| Compound | Symmetry | System | Method | Remark | Result |
|---|---|---|---|---|---|
| reaction TiF4* → TiF3* + F* on Al-terminated γ-TiAl(110) precovered with 8.8 CH3 per nm² | - | 1.37 nm² of surface per periodic cell | optB88-vdW//rev-vdW-DF2 | the same calculation in rev-vdW-DF2 missed its lab check on clean surfaces' barriers; the layer has a lower arrangement that the search missed; the barrier may be too high, as the path starts above the reactants' lowest state; the surface itself rearranges; the layer rearranges into a higher form than its reference, and a lower one may exist; the search may have missed a lower arrangement of the layer; may include a further rebuilding of the surface; the layer is metastable; any barrier to entering the layer is left out | TS energy vs. gas-phase reactant -0.33 eV |
| α-cristobalite SiO2(101) with 4.9 silicon–hydrogen bonds per nm² | - | recoil ejection of Si from the surface, kick along the outward normal to the Si atom, which has 4 Si-O bonds to the surface and lies 2.36 Å below the highest atom, 1.63 nm² cell at 0 K, one trajectory after a recoil of 30.41 eV, the departing fragment being the kicked atoms with any ligands that hung on them, less any that have broken away | r²SCAN molecular dynamics | - | upward displacement of the departing fragment at t = 3.82 fs 0.54 Å; upward displacement of the departing fragment at t = 8.07 fs 1.07 Å; upward displacement of the departing fragment at t = 11.82 fs 1.50 Å; upward displacement of the departing fragment at t = 16.7 fs 2.01 Å; upward displacement of the departing fragment at t = 22.28 fs 2.53 Å; upward displacement of the departing fragment at t = 28.88 fs 3.05 Å |
| intermediate of the gas-phase ligand exchange YCp3 + AlH3 → YHCp2 + AlH2Cp | - | on the singlet surface, new bonds made with the old ones still present | ωB97X-D3(BJ) | - | relative entropy at 298 K and 1 bar (vs. separated reactants) -129.0 J/(mol K); Y–Al distance for the extra bond between the two reactants 3.37 Å; Mayer bond order (MBO) of the additional Y–Al bond linking the reactants 0.22; q_Hirshfeld (first reactant fragment) 0.20 e |
| the third transition state in the aqueous cleavage of the Si-O bond of Si(CH2OH)(OH)2-OSiH3 (a cluster model of a low-k film or a silane's monolayer) by HF with H3O⁺ | - | 3 further explicit waters, etchant at 1 mol/L, its parts already together, associative path; at this point: Si-O breaks | ωB97M-V/SMD//B3LYP-D4 | - | bond order (Wiberg) of the Si–O linkage to the departing fragment 0.15; intrinsic atomic orbital partial charge on the central silicon atom 1.85 e; q_IAO(leaving O) -0.89 e |
| zinc-blende indium phosphide | - | Be–Si complex (Be_In–Si_In), charge 0, Cs symmetry, atom: the defect's Si, with 4 P as neighbours | r²SCAN | further local modes may be missing; the cell may be too small | highest local vibrational mode (LVM) frequency with only this atom allowed to move 338 cm^-1; single-atom vibrational frequency along the axis of intermediate stiffness with all other atoms frozen 334 cm^-1; single-atom vibrational frequency in the softest direction with all other atoms frozen 329 cm^-1 |
| thermal ALD of RuAl on Al-terminated RuAl(100) from Ru(tmm)(CO)3, then Al(CH3)2Cl, then H2 | - | doses: 10 Pa for 2 s then 100 Pa for 10 s then 100 Pa for 10 s, with 5 s purges, tmm: trimethylenemethane | a mean-field microkinetic model on optB88-vdW//rev-vdW-DF2 (worse than guessing on published processes) | this model missed its lab check; growth from the precursor alone may be false; the model has no sink for the precursor's carbon, so any that stays limits growth; no growth of RuAl, with solid C favoured; that may be false, as this functional puts deposition too far uphill | net Al loading per cycle at T = 200 °C 0.019 atoms/nm²; net Ru loading per cycle at T = 200 °C 0.00 atoms/nm² |
| wurtzite gallium nitride | P63mc, hexagonal | Mn–Sc complex (Mn_Ga–Sc_Ga), charge -1, spin 5/2, about Cs symmetry, nucleus: Ga with 4 N at 1.90 to 1.97 Å, 3.18 Å from the atom with the most spin, mean of 2 alike | HSE06 | the isotropic part lacks core polarization | A_iso(⁶⁹Ga) 7.44 MHz; anisotropic part (A∥ − a_iso)/2 of the ⁶⁹Ga hyperfine interaction 0.60 MHz |
| amorphous indium gallium zinc oxide with an atomic ratio of In:Ga:Zn = 1:1:2 | - | O atom (bonded to 2 In and 2 Zn; 3.31 Å from the defect) at an O vacancy (charge +2; the missing O was bonded to 1 Ga and 3 Zn; nearest metals Zn at 1.7 Å, Zn at 2.4 Å, Ga at 2.4 Å, Zn at 3.0 Å and Ga at 3.3 Å) | r²SCAN | not checked against measurements; a learned potential made the glass; includes a lasting rearrangement of the glass; without the cell's charged background, about 0.2 eV higher per unit of positive charge; with the core hole its sign may differ | O 1s binding energy shift without final-state effects, relative to the O average in the defect-free film -0.20 eV; O 1s BE shift (initial state only, same atom, defective minus pristine) -0.25 eV |
| decomposition of adsorbed RhH(PF3)4 to adsorbed RhH(PF3)3 and adsorbed PF3 on Rh(111) with 7.6 preadsorbed H atoms per nm² | - | 1.57 nm² of surface per periodic cell | RPBE//rev-vdW-DF2 | - | TS energy vs. gas-phase reactant 1.19 eV |
| Ni(111)/wz-Al0.75Y0.25N(0001)/Ni(111) heterostructure under short-circuit conditions | - | 8-cation-layer monodomain film, zigzag-chain ordering of the minority cation, abrupt interfaces, face-centered cubic nickel strained to match | PBEsol on r²SCAN+rVV10 geometries | not checked against measurements | out-of-plane electric field E_film (negative if opposed to the polarization P) 2.1 MV/cm |
| Ta2AlC | P63/mmc | interstitial Cl, under 1 bar each of HCl and H2, if no compound forms | r²SCAN+rVV10 on rescaled r²SCAN geometries | not checked against measurements | log₁₀ solubility of Cl (Cl/host atomic ratio) at 100 °C -45.5; log₁₀ solubility of Cl (Cl/host atomic ratio) at 400 °C -27.8; log₁₀ solubility of Cl (Cl/host atomic ratio) at 800 °C -19.5 |
| gaseous GaCl3(NHMe2) | - | name: trichloro(dimethylamine)gallium | G0W0@ωB97X-D3(BJ)//ωB97X-D3(BJ) | not checked against measurements | ionization energy of occupied level 8, counted from the highest, degenerate levels grouped 15.3 eV; ionization energy of occupied level 9, counted from the highest, degenerate levels grouped 15.5 eV; ionization energy of occupied level 10, counted from the highest, degenerate levels grouped 16.8 eV; ionization energy of occupied level 11, counted from the highest, degenerate levels grouped 17.7 eV; ionization energy of occupied level 12, counted from the highest, degenerate levels grouped 18.7 eV; ionization energy of occupied level 13, counted from the highest, degenerate levels grouped 22.8 eV |
| hydroxylated hexagonal La2O3(0001) (10.0 OH/nm²) | - | surface O atom (bonded to 3 La, and to W of the adsorbate; 0.7 Å below the adsorbate-free surface's top heavy atom) beside the adsorbed product of the step O-H* + WF6 → O-WF5* + HF, surface concentration Γ = 0.83 nm⁻² | HSE06 ΔSCF on r²SCAN+rVV10 geometries | its lab check passed, but had no case like this; one of several forms of this termination; the surface is metastable, as it has a lower form; the substrate's O line converged slowly; the product may have lower forms; a little less sure, as it converged slowly | XPS chemical shift of O 1s from the substrate component 1.98 eV |
| multilayer WS2 (layers: 5, stacking: AbA BaB AcA CbC BcB) | - | anion positions in capital letters, lowest atomic plane first | rev-vdW-DF2 | not checked against measurements; this method probably binds layers somewhat too strongly | interlayer binding energy E_b per interface 22.71 meV Å⁻² |
| hydrogenated amorphous Si network (H12Si108) in which 10% of the atoms are H | - | reaction Si-H + HBr → Si-Br + H2 of one molecule with one Si-H bond, reacting bond 1.49 Å long, chosen for a low transition-state energy, attacked atom Si bonded to H (1.49 Å) and three Si (2.32, 2.32, 2.35 Å), leaving atom H bonded to 1 Si | rev-vdW-DF2 on r²SCAN+rVV10 geometries | the same calculation in r2SCAN+rVV10 missed its lab check on reaction energies; a learned potential made the glass; some cells of the glass have a lower form | ΔE_r (free gas + empty glass → reacted glass + free gaseous byproduct, < 0 if favorable) -0.54 eV |
| a shorted capacitor of wurtzite Al0.67Sc0.33N (0001) between Ti-ended TiN(111) electrodes | - | 8 cation planes thick, ordered alloy with zigzag chains of the rarer cation, rock-salt TiN strained to fit the film, single domain, with 1/3 O added for each outermost cation at its top interface, polarized away from the top interface | r²SCAN+rVV10 | not checked against measurements; the electrode is strained by up to 5.6%; an interface reacted; sensitive to spin; carriers spilled into the film in r2SCAN+rVV10, so barriers and fields reflect a pinned band edge, not the interface | ΔΦ_Bn (top interface, vs. stoichiometric interface) -0.96 eV |